[phonons alone in PBEsol, at 300 K] LaAuAl4Ge2 in R-3m: electron λ_mfp(300 K) = 14.3 nm
[phonons alone in PBEsol, at 300 K] Sr2CuZnSi2 in P-6m2: electron λ_mfp(300 K) = 14.2 nm
[phonons alone in PBEsol, at 300 K] hexagonal YNi2Al3 in P6/mmm: electron λ_mfp(300 K) = 7.8 nm
[phonons alone in PBEsol, at 300 K] tetragonal KPdH2 in P4/mmm: electron λ_mfp(300 K) = 38.6 nm
[phonons alone in PBEsol, at 300 K] Co3SnGe2 in P6/mmm: electron λ_mfp(300 K) = 12.2 nm
[phonons alone in PBEsol, at 300 K] hexagonal BaAu2H2 in P-6m2: electron λ_mfp(300 K) = 9.4 nm
[phonons alone in PBEsol, at 300 K] tetragonal SrCd2Ge2 in I4/mmm: electron λ_mfp(300 K) = 4.6 nm
[phonons alone in PBEsol, at 300 K] tetragonal TiSb2 (titanium diantimonide) in I4/mcm: electron λ_mfp(300 K) = 16.8 nm
[phonons alone in r²SCAN, at 300 K] PtCd in P4/mmm: electron λ_mfp(300 K) = 32.6 nm
[phonons alone in PBEsol, at 300 K] rhombohedral NaHf3P4 in R-3m: electron λ_mfp(300 K) = 5.7 nm
[phonons alone in PBEsol, at 300 K] hexagonal SrPd2Cu3 in P6/mmm: electron λ_mfp(300 K) = 20.8 nm
[phonons alone in PBEsol, at 300 K] cubic OsRhAl2 in Fm-3m: electron λ_mfp(300 K) = 39.5 nm